DFT results

According to SevenNet-0 (machine-learned potential), tetragonal CaLaCo₄P₄ (P4/mmm, no. 123) (remark: without LO-TO splitting) has an ω_max(Γ) of 353 cm-1. According to rev-vdW-DF2, trigonal K₂PbSnAs₂(112̄0) (P3m1, no. 156) (film 6.3 angstroms in thickness) has an E_vac − E_CBM of 2.87 eV. At the r²SCAN level, RuCoCuAl (F-43m) (remark: doubtful: it includes the strain energy of another functional's geometry) shows an enthalpy of formation of -0.09 eV atom⁻¹. According to r²SCAN, tetragonal FeNi₅(110) (P4/mmm, no. 123) (film 5.2 angstroms in thickness) has a ⟨d_NN⟩ of 2.429 Å, a geometric slab thickness excluding atomic radii of 3.707 Å and a shortest interatomic distance of 2.414 Å. According to EAM (force field), Ta4Mo3 (R3m) has an elastic tensor component C44 of 81.52 GPa, a ν_H of 0.325, a speed of sound (longitudinal, polycrystalline) of 4.860 km s⁻¹, a polycrystalline shear wave velocity of 2.476 km s⁻¹ and a Debye temperature (elastic) of 322.2 K. According to r²SCAN, rhombohedral Sc₂AsTe(101̄0) (R3̄m, no. 166) (film 11.3 angstroms in thickness) has a ⟨d_NN⟩ of 2.682 Å, a geometric slab thickness excluding atomic radii of 10.71 Å and a shortest interatomic distance of 2.532 Å. According to HSE, a neutral vacancy on the Ge sublattice (V(Ge)) in hexagonal rubidium hexafluorogermanate (Rb₂GeF₆) (P6₃mc, no. 186) (calculated in a cell of 36 atoms) (remark: doubtful: the cell, or its vacuum, may be too small for this result) has a calculated maximum bandgap in the neighbourhood of the Fermi energy of 3.792 eV, a calculated E_LUMO − E_HOMO of 3.792 eV, a net spin magnetic moment per cell of 4 μB and a largest atomic spin magnetic moment of 0.744 μB. According to GGA-PBEsol, cubic TaNbMoMn(110) (F4̄3m, no. 216) (film 11.0 angstroms in thickness) has a work function Φ of 4.64 eV. At the r²SCAN level, a neutral In-on-Sc antisite (site 3 of 3) in Sc5ZrIn4 (P4/mmm) (40-atom cell, from the pure elements) shows an energy of formation of -0.15 eV. According to vdW-DF-C09, the (010) surface of KCNS (Pbcm) (13.1 Å film) has an ionization energy of 5.78 eV. According to GGA-PBEsol, a neutral vacancy on the Ge sublattice (V(Ge)) (site 4 of 5) in triclinic Ge₅Si₅C₂ (P1, no. 1) (24-atom supercell, elemental reference states) has an energy of formation of 0.85 eV. According to PBEsol+DMFT, a Nb dopant on an Al site (Nb(Al)) in Heusler TiCo₂Al (Fm3̄m, no. 225) (x_Nb = 12.5%) has a largest local d moment surviving at long times in the paramagnet of 0.435 μB and a largest instantaneous d-shell moment m_inst of 1.730 μB.